## La₄N₂Se₃ [C2/c], Ge replacing N (GeN), with 25% germanium
HSE06 results
calculated largest energy gap near the Fermi level: 0.854 eV
calculated E_gap (HOMO-LUMO): 0.000 eV

## CsRbPdSe2 [Imm2], (100) surface, 3.8 Å film
HSE06 results
calculated VBM–CBM gap: 1.3 eV

## ordered Cd₀.₂₅Hg₀.₂₅Zn₀.₅Se [P1], Cu replacing Zn (CuZn) (site 2 of 2), 1 of 8 replaced
LDA results
calculated E_gap (HOMO-LUMO): 0.000 eV

## Ta4MnSi [P4/mcc], (101) surface, 5.8 Å film
PBEsol results
workfunction: 4.3 eV